r²SCAN predicts that Lu2ScGa5O12 (space group No. 142) has a donor level depth E_C − E_D (hydrogenic model) of 25.89 meV, an a_B* of a hydrogen-like donor of 17.3 angstrom and a static permittivity ε_s in the screened Coulomb potential of a point charge of 15.9.
r²SCAN gives GaZrSbO6 (space group No. 149) a donor level depth E_C − E_D (hydrogenic model) of 49.36 meV, an a_B* of a hydrogen-like donor of 7.6 angstrom and a static permittivity ε_s in the screened Coulomb potential of a point charge of 19.0.